{"formula": "LaIrAl₆ intermetallic", "sg": "P4/mmm", "xc": "r2SCAN meta-GGA", "V/N [Å3/atom]": 19}
{"formula": "OSrTeZn", "sg": "P6₃mc", "xc": "PET-OMAD-S (machine-learned potential)", "V/N [Å3/atom]": 23}